DFT results

SCAN+rVV10 gives CaSrC₂O₆ [R3̄, No. 148] (remark: doubtful: the cell and its end members may not have kept one structure) an E_mix (ref. CaCO₃ and SrCO₃, both R3̄c) of -4.740 meV per atom.